Task: estimate the r²SCAN result for the (20-21) surface of BaPtAu4 [P-6m2].
Answer: surface energy γ 0.89 J/m²

Q: What does HSE06 with spin-orbit coupling where it matters, at 300 K give for Sc2Ga4O9 [C2/m]?
A: The conduction-band DOS effective mass from HSE06 is 0.50 mₑ.

Task: estimate the r2SCAN+rVV10 result for a (110) slab of Ca2TiO4 [I4/mmm].
Answer: ionization energy 6.08 eV

Q: What does PBEsol give for PdTl2 [I4/mcm]?
A: The net magnetic moment μ is 0.00 μB/atom.

Task: estimate the r²SCAN result for Ir2AgP2Cl [P4/nmm].
Answer: shear modulus 25 GPa and elastic modulus (E) 64 GPa

Q: What does the study of a defect (r2SCAN, against HSE06's band edges, with one trapped carrier's self-interaction removed) give for lithium in an interstitial position (Li(i)) in orthorhombic samarium monoaluminate?
A: The ΔE_f of the defect at midgap under optimal growth conditions for its formation is 1.84 eV and the formation energy of interstitial Li at mid-gap, referenced to elemental Li is 1.48 eV.

Q: What does r²SCAN give for CuSc3O6 [Ia-3]?
A: The shear modulus is 77 GPa and the elastic modulus (E) is 201 GPa.

Q: What does HSE06 give for NaLi4CuSb2 [R3m]?
A: The theoretical E_g is 1.06 eV.

Q: What does HSEsol give for Ag5MgBeAl5Te12 [C2]?
A: The formation enthalpy is -0.49 eV per atom.

Task: estimate the r2SCANh result for Gd2MgHfO6 [P21/c].
Answer: formation enthalpy -3.62 eV per atom

Task: estimate the r²SCAN result for Cu2Sc2O5 [Pna21].
Answer: formation enthalpy -2.44 eV per atom

Task: estimate the r²SCAN result for Sc4Hf2Ta4SnC8 [P2/m].
Answer: mean atomic volume 14.2 Å3/atom

Q: What does r²SCAN give for Co3Pd [R-3m]?
A: The mean atomic volume is 12.0 Å3/atom.

Task: estimate the DD-RSH-CAM with spin-orbit coupling result for InAlF6 [R-3].
Answer: theoretical E_g 12.12 eV

Q: What does r2SCAN+rVV10 give for SnGe4Si3 [P-43m]?
A: The formation enthalpy is 0.06 eV per atom.

Q: What does r²SCAN give for the (110) surface of diamond-cubic Ge [Fd-3m]?
A: The surface energy γ is 1.21 J/m².
As measured, Ge (Fd-3m) has a surface energy of 1.06 J/m² ({111} implied).